the reaction CHCHCHCCH* → CHCHCCH* + CH* on Ni/Si-terminated NiSi(010) (axes b < a < c) | rev-vdW-DF2 | TS bond distance of the cleaving C–C bond: 2.21 Å | absolute value of the transition-state imaginary frequency, frozen slab: 404 cm^-1 | net charge on the adsorbate at the saddle point (Bader partitioning): -3.01 e | ZPE difference between transition state and initial state: -0.11 eV
the reaction cyclo[CCCH(O)CCHCH]* → CCHCHCCCHO* on Mo(111) | rev-vdW-DF2 | TS bond distance of the cleaving C–C bond: 1.94 Å | absolute value of the transition-state imaginary frequency, frozen slab: 216 cm^-1 | net charge on the adsorbate at the saddle point (Bader partitioning): -2.55 e | ZPE difference between transition state and initial state: -0.06 eV
c-[C(CC)CHCH(O)CHCH]* → CHCHCH(O)CHCCC* on Ru(10-11) | rev-vdW-DF2 | TS bond distance of the cleaving C–C bond: 2.05 Å | absolute value of the transition-state imaginary frequency, frozen slab: 402 cm^-1 | net charge on the adsorbate at the saddle point (Bader partitioning): -1.69 e | ZPE difference between transition state and initial state: -0.11 eV
the reaction CCHCHC* → CHCHC* + C* on Ir(111) precovered with 3.9 O per nm², 1.03 nm² cell | rev-vdW-DF2 | TS bond distance of the cleaving C–C bond: 2.15 Å | absolute value of the transition-state imaginary frequency, frozen slab: 409 cm^-1 | net charge on the adsorbate at the saddle point (Bader partitioning): -0.75 e | ZPE difference between transition state and initial state: -0.07 eV
CCCC* → 2 C2* on Si-terminated CoSi2(111) | rev-vdW-DF2 (remark: the surface itself rearranges) | TS bond distance of the cleaving C–C bond: 2.16 Å | absolute value of the transition-state imaginary frequency, frozen slab: 319 cm^-1 | net charge on the adsorbate at the saddle point (Bader partitioning): -3.71 e | ZPE difference between transition state and initial state: -0.07 eV
surface reaction C2H5(a) → CH3(a) + CH2(a) on (Sc,Si)-terminated ScSi(010) in the c < a < b axis convention | rev-vdW-DF2 | TS bond distance of the cleaving C–C bond: 2.22 Å | absolute value of the transition-state imaginary frequency, frozen slab: 458 cm^-1 | net charge on the adsorbate at the saddle point (Bader partitioning): -1.11 e | ZPE difference between transition state and initial state: -0.15 eV
CHCCHCC* → CHCC* + CHC* on Al/Co-terminated CoAl(110) | rev-vdW-DF2 | TS bond distance of the cleaving C–C bond: 2.17 Å | absolute value of the transition-state imaginary frequency, frozen slab: 211 cm^-1 | net charge on the adsorbate at the saddle point (Bader partitioning): -2.51 e | ZPE difference between transition state and initial state: -0.07 eV
reaction C2* → 2 C* on Ni-terminated δ-Ni2Si(100) (axes b < a < c) | rev-vdW-DF2 (remark: the surface itself rearranges) | TS bond distance of the cleaving C–C bond: 2.20 Å | absolute value of the transition-state imaginary frequency, frozen slab: 284 cm^-1 | net charge on the adsorbate at the saddle point (Bader partitioning): -1.67 e | ZPE difference between transition state and initial state: -0.05 eV
the reaction cyclo[CCCH(O)CHCHCH]* → CHCHCHCCCHO* on Rh(211) | rev-vdW-DF2 | TS bond distance of the cleaving C–C bond: 2.16 Å | absolute value of the transition-state imaginary frequency, frozen slab: 423 cm^-1 | net charge on the adsorbate at the saddle point (Bader partitioning): -0.80 e | ZPE difference between transition state and initial state: -0.11 eV
the reaction CCC* → C2* + C* on Si-terminated C54-TiSi2(111) | rev-vdW-DF2 (remark: the surface itself rearranges) | TS bond distance of the cleaving C–C bond: 2.13 Å | absolute value of the transition-state imaginary frequency, frozen slab: 504 cm^-1 | net charge on the adsorbate at the saddle point (Bader partitioning): -4.23 e | ZPE difference between transition state and initial state: -0.06 eV
dissociation of adsorbed CH2C to adsorbed CH2 and C on the Si termination of IrSi(011) (cell with b < a < c) | rev-vdW-DF2 (remark: the barrier may be too low, as DFT didn't follow the whole path) | TS bond distance of the cleaving C–C bond: 2.03 Å | absolute value of the transition-state imaginary frequency, frozen slab: 259 cm^-1 | net charge on the adsorbate at the saddle point (Bader partitioning): -0.92 e | ZPE difference between transition state and initial state: -0.07 eV
the reaction CCHCO* → CHC* + CO* on Ni(111) | rev-vdW-DF2 | TS bond distance of the cleaving C–C bond: 1.74 Å | absolute value of the transition-state imaginary frequency, frozen slab: 386 cm^-1 | net charge on the adsorbate at the saddle point (Bader partitioning): -0.84 e | ZPE difference between transition state and initial state: -0.07 eV
the reaction C2H4* → 2 CH2* on Cu(111) | rev-vdW-DF2 (remark: the saddle has no imaginary mode on a rigid slab) | TS bond distance of the cleaving C–C bond: 2.50 Å | net charge on the adsorbate at the saddle point (Bader partitioning): -0.74 e | ZPE difference between transition state and initial state: -0.18 eV
scission of surface-bound CH3C into surface-bound CH3 and a carbon adatom on the Hf/N termination of HfN(100) | rev-vdW-DF2 (remark: the program warned about an electronic state) | TS bond distance of the cleaving C–C bond: 2.21 Å | absolute value of the transition-state imaginary frequency, frozen slab: 385 cm^-1 | net charge on the adsorbate at the saddle point (Bader partitioning): -0.70 e | ZPE difference between transition state and initial state: -0.10 eV
dissociation of adsorbed CH2C to adsorbed CH2 and C on the Si termination of PtSi(011) (cell with b < a < c) | rev-vdW-DF2 | TS bond distance of the cleaving C–C bond: 2.51 Å | absolute value of the transition-state imaginary frequency, frozen slab: 256 cm^-1 | net charge on the adsorbate at the saddle point (Bader partitioning): -2.19 e | ZPE difference between transition state and initial state: -0.10 eV
the reaction CHCHCHCHC* → CHCHCHC* + CH* on Ru/Si-terminated CsCl-type RuSi(110) | rev-vdW-DF2 | TS bond distance of the cleaving C–C bond: 1.98 Å | absolute value of the transition-state imaginary frequency, frozen slab: 256 cm^-1 | net charge on the adsorbate at the saddle point (Bader partitioning): -2.01 e | ZPE difference between transition state and initial state: -0.08 eV